Calculated properties

With r2SCAN, from the optical spectrum, we obtain for MgHfB4 in P6/mmm a conduction-electron plasma energy of 4.89 eV.